When BaMgGa [Pnma] is calculated with r2SCAN, the resistivity times mean free path along worst axis is 28.6 ×10⁻¹⁶ Ω m².
We ran r2SCAN on Pd7GaP2 [I4/mmm] and found that its plasma frequency is 4.28 eV, its rms Fermi velocity is 5.25 ×10⁵ m/s, its resistivity times mean free path is 16.9 ×10⁻¹⁶ Ω m², its lowest plasma frequency is 4.00 eV, its highest plasma frequency is 4.42 eV and its resistivity times mean free path along best axis is 15.4 ×10⁻¹⁶ Ω m².
We ran HSE06 on K3Na4Si3(BF4)F18 [Imm2] and found that its theoretical least direct gap is 9.63 eV and its theoretical band gap with spin-orbit coupling is 9.63 eV.
We ran r2SCAN on Pd14AuGe [Amm2] and found that its electrons per atom (filled shells, Ge 4p) is 2.5 and its band centre from the Fermi level (filled shells, Ge 4p) is -4.44 eV.
We ran r2SCAN on Li2ZrF6 [C2/c] and found that its distance to the next valence band is 0.05 eV.
When Sc3IrC4 [C2/m] is calculated with r2SCAN (remark: metallic, and in good metals electrons carry most of the heat), the bulk over shear modulus is 1.53, the longitudinal sound speed is 7.51 km/s, the transverse sound speed is 4.44 km/s, the mean sound speed is 4.92 km/s, the Debye temperature is 646 K and the minimum lattice thermal conductivity is 1.8 W/(m K).
When YRh2CuB [P4/mmm] is calculated with r2SCAN, the elastic constant (C11) is 324 GPa, the elastic constant (C12) is 132 GPa, the elastic constant (C13) is 88.1 GPa, the elastic constant (C33) is 295 GPa, the elastic constant (C44) is 8.8 GPa and the elastic constant (C66) is 87.9 GPa.
We ran r2SCAN+rVV10 on Ba2Ag2Te3 [C2/m] and found that its energy above hull is 32 meV/atom, its cohesive energy is 3.84 eV/atom, its density is 6.27 g/cm³ and its formation energy with spin-orbit coupling is -1.220 eV/atom.
We ran r2SCAN on CePt2AlSi [P4/nmm] and found that its states at the Fermi level is 0.66 per eV per atom.
When Co3Pt5 [Cmmm] is calculated with r2SCAN, the theoretical band gap is 0.00 eV.
When TiPt6Cu5 [Cmmm] is calculated with r2SCAN, the resistivity times mean free path along worst axis is 13.6 ×10⁻¹⁶ Ω m².
When NdOs2B2 [Fddd] is calculated with r2SCAN, the colour CIELAB (L*) is 77, the colour CIELAB (a*) is -3, the colour CIELAB (b*) is 8 and the colour CIELAB (C*) is 8.
When CaZn5Al2 [Immm] is calculated with r2SCAN, the resistivity times mean free path along worst axis is 18.1 ×10⁻¹⁶ Ω m².
When CoAgZn2 [P4/mmm] is calculated with r2SCAN, the reflectance (450 nm) is 54 %, the reflectance (550 nm) is 65 %, the reflectance (633 nm) is 67 % and the reflectance (650 nm) is 67 %.
We ran r2SCAN on YSc5Rh4 [P4/mmm] and found that its states at the Fermi level is 0.68 per eV per atom.
When Li4MnTiW2O12 [P1] is calculated with r2SCAN+U, the distance to the next valence band of its spin is 0.01 eV.